- RhIrLa6O14 (C2/m): HSE06 (remark: doubtful) energy of formation -2.67 eV per atom
- Bi3O4I (P4/mmm): MACE-MPA-0 (machine-learned potential) volume 20.0 Å³ per atom
- Tl2CaBr4 (C2/m): PBEsol (remark: without LO-TO splitting) top optical phonon 199 cm⁻¹
- TaRuCu2 (I4/mmm), (100) surface, 3.6 Å film: HSE06 work function 4.20 eV
- NbMoNi2Al4 (P-4m2), neutral Mo vacancy, 32-atom cell, from the pure elements: r2SCAN+SOC defect formation energy 0.81 eV
- Ga6In6As11P (Amm2): HSE06 density 5.085 g/cm³, mean distance to the nearest neighbour 2.500 Å, lattice constant a 12.55 Å, lattice constant b 10.19 Å, lattice constant c 10.02 Å, mean distance from P to its 4 nearest neighbours 2.422 Å
- MoTaN2 (P-6m2): r²SCAN density of states within about 0.2 eV of the Fermi level 0.357 states/eV per atom
- RuO2 (Pa-3), Br-for-O substitution, on 1 of 16 sublattice sites: HSE03 density of states within about 0.4 eV of the Fermi level 0.296 states/eV per atom
- scheelite-type VYO4, H-for-O substitution, x_H = 12.5%: r2SCAN+D3(BJ)-ATM calculated gap between filled and empty levels 0.785 eV
- HfZrB4 (P6/mmm), (11-20) surface, 9.4 Å film: optB88-vdW work function 4.40 eV
- In4ScY3 (P4/mmm): MACE-MPA-0 (machine-learned potential) lowest optical phonon at the zone centre (negative if imaginary) 49.16 cm⁻¹
- AlTiTaO6 (P42nm): HSE06 volume 10.3 Å³ per atom
- Cd4S3Se (P-4m2): r²SCAN lattice constant a 4.204 Å, lattice constant c 11.86 Å
- AuAg3 (C2/m), neutral Au vacancy, 36-atom cell: r2SCAN+SOC density of states within about 0.4 eV of the Fermi level 0.261 states/eV per atom
- NiCo (P-3m1), neutral Ni-on-Co antisite, in the nickel-rich limit, using a cell of 36 atoms: r²SCAN defect formation energy 0.04 eV
- Ti5As3 (P6_3/mcm): r2SCAN+rVV10 density of states within about 0.4 eV of the Fermi level 0.847 states/eV per atom
- In2MgSe4 (I-4), I-for-Se substitution, on 1 of 20 sublattice sites: r²SCAN substitution energy 1.41 eV
- Co12MoNbTa2 (C2), neutral missing Ta atom, calculated in a cell of 32 atoms: PBEsol mean outward shift of the defect site's first shell of neighbours -0.085 Å, largest shift of a host atom 0.135 Å
- Ni4PtPd3Fe6 (P1): HSE03 calculated band gap 0.00 eV
- Ni4Pd3 (R3m): optB88-vdW density of states within about 0.4 eV of the Fermi level 1.517 states/eV per atom, spin polarisation near the Fermi level -55.72 %, largest spin moment on one atom 0.787 μB
- Ga2BN2P (Imm2), (100) face, 4.8 Å thick film: HISS electron affinity 4.12 eV
- Al2Fe2La2C (C2/m), (010) face, 8.4 Å thick film: LDA work function 3.74 eV
- PtCa6O8 (Fm-3m), neutral missing O atom (6-fold site), calculated in a cell of 30 atoms: PBEsol (remark: doubtful: the moment doesn't fit the electron count, so bands are partly filled on this k-mesh) calculated widest gap near the Fermi level 1.172 eV, calculated gap between filled and empty levels 0.000 eV
- Ti2Hf3Ge3 (P6_3/mcm), Si-for-Ge substitution, on 1 of 12 sublattice sites: r²SCAN density of states within about 0.4 eV of the Fermi level 0.513 states/eV per atom